Calculated properties

With r²SCAN, we obtain for Ti substituting for Sc in Sc2CoAl8 [P4/mmm] (1 in 8) a density of states within about 0.4 eV of the Fermi level of 0.313 states/eV per atom. Calculations on Pd2NiF8 [C2/m] with r²SCAN (remark: not the ground state) yield a density of states within about 0.4 eV of the Fermi level of 0.383 states/eV per atom, a spin polarisation near the Fermi level of -34.76 % and a largest spin moment on one atom of 1.691 μB. Calculations on a platinum-on-ruthenium substitution (site 1 of 2) in tetragonal ordered Hf₀.₅Zr₂.₅Ru₂ [P4/mmm] (25% Pt) with LDA yield a density of states within about 0.4 eV of the Fermi level of 0.739 states/eV per atom. With r²SCAN, we obtain for a neutral nitrogen interstitial defect in rhombohedral ordered W₀.₆₂₅Mo₀.₃₇₅ [R32] (32-atom cell) a density of states within about 0.4 eV of the Fermi level of 0.517 states/eV per atom.